Simulation summary

HfNAt, point defect C_{N} in a sheet, 1/8 substitution by r²SCAN -> energy of substitution 3.71 eV
Bi3Sb3S4Te5 (P1) by HSE06+D3 -> theoretical smallest direct gap 1.106 eV
In5GaAl2As8 (No. 6), point defect In_{i}^0, 32-site supercell, all Δμ = 0 relative to the elemental phases by HSE06 (remark: doubtful: it includes the strain energy of another functional's geometry) -> defect formation energy 2.65 eV
Mo4GaGeC2 (No. 187), point defect Sb_{Ge}, 1/4 substitution by r²SCAN -> density of states within about 0.4 eV of the Fermi energy 0.558 states/eV per atom
TiTa2WN4 (No. 156) by HISS -> density of states within about 0.4 eV of the Fermi energy 0.149 states/eV per atom
ZrGe2O6, (10-11) film, about 12 Å thick (on the ordered crystal's own axes), with S for the outermost O by r²SCAN -> E_vac − E_VBM 6.71 eV
Ti3VC2N2 (Cm) by HISS -> density of states within about 0.4 eV of the Fermi energy 0.291 states/eV per atom
Sb6SeS5 (No. 1) by PET-MAD-S 1.6 (machine-learned potential) (remark: doubtful: it includes the strain energy of another functional's geometry) -> formation enthalpy -0.09 eV atom⁻¹
MgScCu2 (No. 194), (10-10) surface, 7.6 Å thick layer by r²SCAN -> density of states within about 0.2 eV of the Fermi energy 0.665 states/eV per atom
BaMgAg (No. 62), (0 0 1) surface, 4.5 Å thick layer by r²SCAN -> density of states within about 0.2 eV of the Fermi energy 0.865 states/eV per atom
In15PdSb16 (No. 217) by TM (remark: doubtful) -> maximum spin magnetic moment on a single atom 0.014 μ_B
Rb3RhH6 (No. 225), (1 1 0) surface, 9.1 Å thick layer by MS0 -> theoretical smallest direct gap 2.373 eV
MgSc3In2, thin film exposing the (10-10) face, ~9 Å thick ({211} of the parent cubic lattice), outermost In replaced by Pb by HSEsol -> theoretical E_gap 0.00 eV
ScIr2In (No. 123), point defect V_{In}^0, simulation box of 32 atoms by GGA-PBEsol -> density of states within about 0.4 eV of the Fermi energy 0.421 states/eV per atom
NaAg4Cl5 (No. 139) by GGA-PBEsol -> effective mass of electrons 0.28 m₀
D011 NiAl3, point defect Pb_{Al} (3-fold site), 1/24 substitution by LDA -> density of states within about 0.4 eV of the Fermi energy 0.292 states/eV per atom
half-Heusler ZrNiGe (No. 216) by HSE06 -> theoretical largest gap near E_F 0.826 eV, theoretical energy gap between occupied and unoccupied states 0.826 eV
InSbO3 (No. 160) by r²SCAN (remark: doubtful) -> hole effective mass (harmonic mean over directions) 1.944 m₀
Tl2CSe3 (No. 15) by HSE06 -> theoretical E_gap 2.03 eV
cotunnite HfO2 (No. 62), point defect W_{Hf}, 1/8 substitution by r²SCAN -> total spin magnetic moment of the cell 2 μ_B
TaPt2 (Immm), neutral Pt vacancy, 27-atom cell, Ta-rich by GGA-PBEsol -> defect formation energy 1.56 eV
La4CuZn (No. 123) by GGA-PBEsol -> density of states within about 0.2 eV of the Fermi energy 1.047 states/eV per atom
GaAlSTeSe (P1) by r²SCAN -> incompressibility 31 GPa
Mn2Cr3AlSe8 (No. 166), point defect S_{Se} (next to 3 Cr and 1 Mn), 1/16 substitution by GGA-PBEsol -> theoretical energy gap between occupied and unoccupied states 0.053 eV
Sr3Ga2As4 (No. 12), point defect Cd_{Ga}, 1/6 substitution by r²SCAN+SOC -> density of states within about 0.4 eV of the Fermi energy 0.226 states/eV per atom
Ga4As3Sb (No. 121), point defect Ga_{As}^0 (site 1 of 2), 40-site supercell, all Δμ = 0 relative to the elemental phases by MACE-MPA-0 (machine-learned potential) -> defect formation energy 1.16 eV
InS (No. 58), point defect Zr_{In}, 1/16 substitution by GGA-PBEsol (remark: doubtful) -> energy of substitution -1.39 eV
TiTaV2O6 (No. 146), point defect Li_{i}^0, 40-site supercell, all Δμ = 0 relative to the elemental phases by LDA (remark: doubtful: it includes the strain energy of another functional's geometry) -> defect formation energy -0.97 eV
MgNbCo2 (No. 225) by PBEsol+DMFT -> largest local d moment surviving at long times in the paramagnet 0.434 μ_B, largest instantaneous d-shell moment m_inst 1.759 μ_B, quasiparticle mass enhancement 1.782
La2PtSe (No. 194), (11-20) surface, 4.1 Å thick layer by r²SCAN -> surface energy γ 0.89 J/m²
La2Pd6SnGe (No. 12) by HSE06 -> volume per atom 20.9 A^3/atom
Zr2CrZn (No. 123), point defect Ti_{Cr}, 1/8 substitution by r²SCAN (remark: doubtful: the cells may be in different spin or electronic states, so their differences needn't come from the stated change) -> avg. dopant–NN distance (8 neighbors) 2.951 Å